DFT results

the aqueous cleavage of the Ti-N bond of Ti(OH)3-NHTi(OH)3 (a cluster model of the oxidised surface of a nitride of Ti) by HF2⁻ with NH4⁺, 3 further explicit waters, etchant at 1 mol/L, its parts already together, a path on which the metal first binds the new group / B3LYP-D4/C-PCM (remark: this method missed its lab check; the metal has fewer neighbors than in many solids, so may react far more easily than its film; the metal may hold too few waters; ωB97M-V's barriers on metals are below measured ones; forms with a further bridge, which can be much lower, were left out) / G(top) − G(bottom) at 25 °C for the two points that set the ωB97M-V barrier: 13.9 kJ/mol
loss of F⁻ from PbOF2 on gas-phase electron attachment to leave neutral PbOF / PBE0-D3(BJ)//ωB97X-D3(BJ) (remark: not checked against measurements) / minimum energy thermochemically required for the reaction at 0 K: -1.13 eV
the reaction Ni(cyclo[CCHCHCHCH])* → Ni* + cyclo[CCHCHCHCH]* on Ni(111) / rev-vdW-DF2 (remark: this method puts whole depositions too far uphill) / reaction energy E_rxn, non-interacting separate adsorbates: 0.79 eV
the gas-phase reaction GeEtCl3 → GeEtCl2 + Cl / PBE0-D3(BJ) / interatomic distance from germanium to the chlorine atom of the leaving ligand in the reactant: 2.137 Å / cumulative Wiberg-Mayer bond order of the leaving ligand to the remaining fragment: 0.88 / compliance-based force constant of the bond that breaks: 250 N/m / Bader charge of the leaving ligand in the reactant: -0.54 e / vertical electronic dissociation energy (unrelaxed fragments): 398 kJ/mol
wurtzite-type GaN with strontium substituted on 8.33% and titanium on 8.33% of the cation sites, stress-free, one quasi-random Ga40Sr4Ti4N48 cell / LDA (remark: the same calculation in r2SCAN+rVV10 missed its lab check) / in-plane optical dielectric constant (perpendicular to c): 6.33 / extraordinary component of the high-frequency dielectric tensor, E ∥ c: 6.61
amorphous In-Ga-Zn oxide (In:Ga:Zn = 2:1:3), Zn atom (bonded to 4 O at 1.91 to 2.08 Å), defect-free, quenched sample 1 / r²SCAN (remark: such values missed their lab check; a learned potential made the glass) / zinc-67 quadrupolar coupling C_Q: -17.9 MHz / quadrupolar asymmetry: 0.61
the reaction Al(CH3CH(CH2)CH3)3Cl* + Ti(CH3)Cl2* → Al(CH3CH(CH2)CH3)2Cl* + Ti(CH3CH(CH2)CH3)(CH3)Cl2* on Al-terminated Al3Ti(110) / harmonic transition-state theory on r2SCAN+rVV10//rev-vdW-DF2 (remark: the same calculation in rev-vdW-DF2 missed its lab check on barriers) / log10 of the reverse rate constant in s⁻¹ at 300 °C, per site at unit coverages: -2.5
second transition state in the aqueous cleavage of the Si-O bond of Si(OH)2-O in the ring Si(OH)2O(Si(OH)2O)3 (a cluster model of SiO2) by H3PO4, 3 further explicit waters, etchant at 1 mol/L, associative path; at this point: Si-O breaks and H transfer / B3LYP-D4/C-PCM / Si(central)–O(leaving) bond length: 1.922 Å / imaginary-mode frequency ν_i (magnitude): 426 1/cm
freestanding (110)-oriented tetragonal ZrO2 (P42/nmc) thin film with a thickness of 4 cation layers, indexed on a 3.6 × 3.6 × 5.2 Å cell, in-plane lattice relaxed, with areas as cut, bare, held to its symmetry / one-shot HSE06 on r2SCAN+rVV10 orbitals and geometries (remark: not checked against measurements; keeps its phase only while its symmetry is held) / surface energy σ (mean of both faces): 1.9 J m-2 / energy difference E − E_m (m: bulk monoclinic P21/c phase): 886.6 meV per cation
clean Pt(111) surface, tricarbonyl(trimethylenemethane)ruthenium adsorbed on a full inhibitor layer of acetylacetone (enol) (bound by Hacac → C5H7O2* + ½ H2; 2.4 per nm²), 1.67 nm² cell / transition-state theory on rev-vdW-DF2//r2SCAN+rVV10 (remark: not checked against measurements; with estimated vibrations) / log10 of the rate coefficient for molecular desorption in s⁻¹ at 150 °C: 12.1
gaseous CoOF2, name: difluorooxocobalt / ωB97M-V//ωB97X-D3(BJ) (remark: not checked against measurements; spin-contaminated) / negative-ion vertical detachment energy: 4.75 eV
clean TiN(100), HfCl4 adsorbed on a full inhibitor layer of acetic acid (bound by AcOH → C2H3O2* + ½ H2; 5.6 per nm²), 1.78 nm² cell / r2SCAN+rVV10 (remark: not checked against measurements) / adsorption energy for molecular (undissociated) adsorption, negative if favorable: -0.39 eV
carbon-doped oxide (SiCOH) with two CH3 for every three Si (amorphous Si27C18O45H54 model), reaction Si-CH3 + H2O → Si-OH + CH4 of one molecule with one Si-CH3 bond, at one 1.84 Å bond picked as typical, with the attacked Si bonded to 3 O and 1 C, and the leaving C to 3 H and 1 Si at angles of 109°, 110° and 113° to the bond / r2SCAN on r2SCAN+rVV10 geometries (remark: the same calculation in r2SCAN+rVV10 missed its lab check on reaction energies; the glass is a bond-switching model) / E_products − E_reactants (free molecule and empty glass as reactants, byproduct removed to the gas phase): -1.25 eV
rhombohedral lithium metaniobate (space group R3c, no. 161), sodium substitutional on niobium (Na_{Nb}) / HSE06 (remark: this charge state isn't settled) / nearest-neighbour Na–O distance, charge state +4: 2.14 Å / distance of the Na atom from the lattice site, charge +4: 1.16 Å / nearest-neighbour Na–O distance, charge state +3: 2.09 Å / distance of the Na atom from the lattice site, charge +3: 0.79 Å / nearest-neighbour Na–O distance, charge state +1: 2.06 Å / distance of the Na atom from the lattice site, charge +1: 0.62 Å
aqueous cleavage of the Si-O bond of Si(OH)3-OAs(OH)2 (a cluster model of arsenic-doped oxide) by F⁻, 3 further explicit waters, etchant at 1 mol/L, associative path / ωB97M-V/SMD//B3LYP-D4 (remark: this method missed its lab check) / gas-phase electronic contribution to the activation free energy at 25 °C: -132.6 kJ/mol / continuum solvation term of the activation Gibbs energy ΔG‡ at 25 °C: 97.5 kJ/mol / zero-point component ΔE_ZPE of the Gibbs activation energy at 25 °C: 15.6 kJ/mol / thermal enthalpy component of the free energy barrier at 25 °C: -5.1 kJ/mol / entropy correction (-TΔS) to the Gibbs activation energy at 25 °C: 67.0 kJ/mol
aqueous cleavage of the Si-H bond of Si(SiH3)(CH3)(OH)-H (a cluster model of silicon with carbon) by water, 3 further explicit waters, in pure water, associative path / r2SCAN-D4/SMD//B3LYP-D4 (remark: this method missed its lab check) / G_rel of the reactant complex (RC) at 25 °C, with the infinitely separated reactants set to zero: 9.8 kJ/mol / relative Gibbs energy of the intermediate adduct (25 °C, separated reactants taken as zero): 97.7 kJ/mol / ΔG‡ of TS2 measured from the separated reactants at 25 °C (Si–H scission and 2 H transfers): 99.0 kJ/mol / G_rel of the product complex (25 °C, reference: infinitely separated reactants): -75.4 kJ/mol
amorphous phase of In-Ga-Zn-O with 4:2:3 cation stoichiometry, In atom (neighbours O at 2.10, 2.11, 2.16, 2.38 and 2.40 Å; H at 1.88 Å; nearest metal Zn at 2.82 Å; 1.88 Å from the defect) at interstitial H (charge -1; as H on metal; nearest metals In at 1.9 Å, Ga at 2.0 Å, Ga at 2.1 Å, Ga at 2.8 Å and Zn at 3.4 Å) / r2SCAN ΔSCF (remark: not checked against measurements; a learned potential made the glass; usually not the lowest form at this charge; without the cell's charged background, about 0.2 eV higher per unit of positive charge) / In 3d core-level binding energy shift relative to the In average in the defect-free film: -0.09 eV
amorphous Al2O3 with 7.2 OH per nm², reaction C4H10O3P* + H* → C4H10 + HO3P* at a full inhibitor layer of butylphosphonic acid (bound by BuPO3H2 + OH* → PC4H10O3* + H2O; 5.4 per nm²), 1.11 nm² cell / transition-state theory on rev-vdW-DF2//r2SCAN+rVV10 (remark: r2SCAN+rVV10 missed its lab check on layers' densities and losses; a higher saddle may lie on the way; one patch of a glass that a learned potential made; other bonds change too; the loss may only thin the layer; the slab has a lower form; with estimated vibrations) / log₁₀ of the net reaction rate per surface site (s⁻¹) at 150 °C, side reactions ignored: -26.0 / log₁₀ of the net reaction rate per surface site (s⁻¹) at 250 °C, side reactions ignored: -18.6 / log₁₀ of the net reaction rate per surface site (s⁻¹) at 350 °C, side reactions ignored: -13.5 / log₁₀ of the net reaction rate per surface site (s⁻¹) at 450 °C, side reactions ignored: -9.8
amorphous phase of In-Ga-Zn-O with 1:3:2 cation stoichiometry, In atom (bonded to 6 O; 2.37 Å from the defect) at an O vacancy holding one H (charge +1; as H on metal; the missing O was bonded to 1 In and 3 Ga; nearest metals Ga at 1.6 Å, Ga at 2.3 Å, In at 2.4 Å, Ga at 2.5 Å and Ga at 3.1 Å) / HSE06 on r2SCAN geometries (remark: such values missed their lab check, which had only other elements; a learned potential made the glass; the sign means little, as η is near 1) / ¹¹⁵In NQCC (C_Q): -162 MHz
GaAs (gallium monoarsenide), silver substitutional on gallium (Ag_{Ga}), charge -2, no free-carrier scattering, 1e20 defects/cm³ / HSE06 (partly with r2SCAN force constants) + T-matrix and Boltzmann transport (remark: the same calculation in r2SCAN missed its lab check on dopants that give free carriers) / κ_L (300 K, defect mass perturbation only): 40.6 W/mK
ZnInGaO4 (IGZO) (space group R3m, no. 160), germanium substitutional on gallium (Ge_{Ga}), ordered model, charge +1, no free-carrier scattering, 1e20 defects/cm³ / r2SCAN + T-matrix and Boltzmann transport (remark: this method missed its lab check on dopants that give free carriers; the defect's scattering is probably a little low; the real, disordered material conducts heat much less well) / average defect scattering rate of 0.5 THz phonons from the force-constant difference alone: 0.0020 ns⁻¹ / average defect scattering rate of 1 THz phonons from the force-constant difference alone: 0.029 ns⁻¹ / average defect scattering rate of 1.5 THz phonons from the force-constant difference alone: 0.13 ns⁻¹ / average defect scattering rate of 2 THz phonons from the force-constant difference alone: 0.47 ns⁻¹ / average defect scattering rate of 3 THz phonons from the force-constant difference alone: 14 ns⁻¹ / average defect scattering rate of 4 THz phonons from the force-constant difference alone: 6.8 ns⁻¹
Ti3AuH3 (space group Pm-3n, no. 223), r2SCAN structure / LAK / average Fermi velocity: 3.89 ×10⁵ m/s
gaseous BF3(OH2), name: aquatrifluoroboron / B2GP-PLYP-D3(BJ)//ωB97X-D3(BJ) (remark: not checked against measurements) / adiabatic ionization energy (cation is a weakly bound complex of fragments): 12.08 eV / adiabatic electron affinity EA_ad (anion fragments into a weakly bound complex): 0.15 eV
α-gallia (space group R-3c, no. 167), hydrogen substitutional on oxygen (H_{O}), charge +1, no free-carrier scattering, 1e20 defects/cm³, 300 K, relaxation-time approximation / PBEsol (partly with r2SCAN force constants) + T-matrix and Boltzmann transport (remark: the same calculation in r2SCAN missed its lab check on dopants that give free carriers; the defect's scattering is probably a little low) / ν at 50% cumulative κ_L: 2.4 THz / MFP below which phonons contribute 50% of the lattice thermal conductivity: 63 nm